First-principles data

Si(110)/SiO₂/HfO₂ stack, Si atom (bonded to 4 O at 1.61 to 1.64 Å; 1.0 Å into the amorphous SiO2 from the SiO2/HfO2 interface nearest the channel's lower face) in a stack; hybrid DFT (HSE06) (remark: one small model of the interface); Si IAO charge (ground state) 1.80 e
SiO2 on Si(001) (model 2), Si atom (bonded to 3 O at 1.64 to 1.65 Å and 1 Si at 2.49 Å; 1.4 Å from the defect's centre; 4.1 Å into the amorphous SiO2 from the interface) at an O vacancy (charge 0; 5.2 Å into the amorphous SiO2 from the interface) in a stack; hybrid DFT (HSE06) (remark: one small model of the interface); Si IAO charge (ground state) 1.39 e
SiO₂ on (112̄0) 4H-SiC, Si atom (bonded to 1 O at 1.65 Å and 3 C at 1.84 to 1.90 Å; 0.8 Å into the 4H-SiC from the interface) in a stack; hybrid DFT (HSE06) (remark: one small model of the interface); Si IAO charge (ground state) 1.27 e